Computed values

DFT-HSE06 gives an Al dopant on a Hf site adjacent to a Ta dopant on a Hf site (Al_{Hf}–Ta_{Hf}) in baddeleyite-type hafnium oxide (charge +1, spin 1/2, about C1 symmetry, nucleus: Hf with 7 O at 2.03 to 2.28 Å, 2.28 Å from the atom with the most spin) (remark: a lower, rearranged state exists; the isotropic part lacks core polarization) an isotropic component of the ¹⁷⁷Hf hyperfine tensor of -14.6 MHz and a ¹⁷⁷Hf anisotropic hyperfine parameter b (A∥ = a + 2b) of -0.76 MHz.